AsTeI (Pmn21) by r²SCAN+rVV10 -> cell volume per atom 32.4 A^3/atom
L10 FeNi (P4/mmm) by r²SCAN -> shear modulus G 83 GPa, Young's modulus 219 GPa
CuSSeY (P3m1, trigonal) by r²SCAN -> m*$_{DOS}$,h 1.183 mₑ, splitting between the top two valence bands at the VBM 0.00 eV
Na$_2$O$_5$PbSr$_2$ (Cm, monoclinic) by r²SCAN -> magnetization M 0.00 μ_B/atom
Ca$_2$I$_6$Si (R$\bar{3}$, rhombohedral) by r²SCAN+rVV10 -> ρ 4.20 g/cm^3, decomposition energy ΔE$_d$ (compound minus competing phases) 111 meV/atom, cohesive energy E$_c$ 3.23 eV atom⁻¹
YCuSi (P63/mmc) by PBEsol -> thermal pressure coefficient at 300 K (PBEsol) 2.54 MPa/K
Cu2GeTe3 (Imm2) by PBEsol -> electrical resistivity anisotropy ratio (max/min) 1.74, e-ph-limited resistivity at 300 K, minimised over current direction 53.91 μΩ cm, resistivity of a square wire of width 8 nm at 300 K 121.7 μΩ cm, electron momentum relaxation time at 300 K (Drude model) 24.9 fs, PBEsol plasma energy 1.67 eV, Ziman resistivity ρ$_e$-ph at T = 77 K 14.06 μΩ cm
GaO (P63/mmc) by HSE06 -> computed band gap 2.18 eV